First-principles data

compound & space group & case & functional & theoretical band gap E$_g$ [eV] \\
\hline
CoCrS$_2$Br$_2$ & P2$_1$/m & atomically thin sheet, 1 ML & HSE03 & 1.58 \\
CdSiSb2 & I-42d & (110) surface, 6.7 Å film & HSE06 & 0.52 \\